{"formula": "Ag2P2O7", "sg": "C2/m", "xc": "DFT (PBEsol)", "bulk modulus [GPa]": 74}
{"formula": "HfPt2O6", "sg": "P-31m", "xc": "DFT-LDA", "remark": "doubtful", "mean electron effective mass [m_e]": 0.79}
{"formula": "HgZnSTe", "sg": "I212121", "case": "uniaxial strain ε = +0.75% along [001]", "xc": "DD-r2SCANH", "calculated band gap [eV]": 1.24}
{"formula": "MgSr2Zn", "sg": "P4/mmm", "xc": "r2SCAN meta-GGA", "lowest optical phonon at the zone centre (negative if imaginary) [cm⁻¹]": 78.01, "resistivity from phonons at 300 K (in the basal plane) [μΩ cm]": 27.97, "resistivity from phonons at 300 K (along c) [μΩ cm]": 31.05, "electron-phonon coupling constant λ": 0.383, "electrons' mean free path at 300 K [nm]": 6.222}
{"formula": "Y2Pt3PdSi2", "sg": "P3m1", "xc": "HSE06 hybrid DFT", "calculated band gap [eV]": 0.00}
{"formula": "PtSeTe", "sg": "C2/m", "xc": "DFT (PBEsol)", "volume [Å³/atom]": 22.6}
{"formula": "HfCuSi2", "sg": "P4/nmm", "case": "ε_biax = +2.4% in the (001) plane, all other strains zero", "xc": "HSE06 hybrid DFT", "calculated band gap [eV]": 0.00}
{"formula": "Fe8In", "sg": "I4/mmm", "xc": "r2SCAN+rVV10", "volume [Å³/atom]": 12.6}
{"formula": "TaCo2Al", "sg": "P4/mmm", "xc": "DFT (PBEsol)", "formation energy [eV/atom]": -0.41}
{"formula": "Li3Au3H4F2", "sg": "Cm", "xc": "PET-MAD-S 1.6 (machine-learned potential)", "formation energy [eV/atom]": -0.92}
{"formula": "SrCuGe3", "sg": "I4mm", "xc": "DFT-LDA", "density of states within about 0.2 eV of the Fermi level [states/eV per atom]": 0.226}
{"formula": "IrCu2Al4", "sg": "Cmmm", "xc": "r2SCAN+SOC", "formation energy [eV/atom]": -0.52}
{"formula": "YMn2Cu", "sg": "R3m", "case": "in the YMn2Zn lattice", "xc": "DFT (PBEsol)", "remark": "doubtful; without LO-TO splitting", "highest zone-center phonon frequency [cm-1]": 296}
{"formula": "Te2Se", "sg": "R3m", "case": "-2.4% equibiaxial strain in (0001)", "xc": "GW (G₀W₀@HSE06)", "calculated band gap [eV]": 0.79}
{"formula": "BTaO4", "sg": "F-43m", "xc": "PET-OMat-S (machine-learned potential)", "shear modulus (Hill average) [GPa]": 37.59, "Young's modulus (Hill average) [GPa]": 103.0, "Poisson's ratio (Hill average)": 0.370, "longitudinal speed of sound in a polycrystal [km/s]": 6.922, "transverse speed of sound in a polycrystal [km/s]": 3.147, "elastic Debye temperature [K]": 398.3}
{"formula": "Ti6Al3C2N", "sg": "Cm", "case": "+2.4% equibiaxial strain in (010)", "xc": "HSE06 hybrid DFT", "calculated band gap [eV]": 0.00}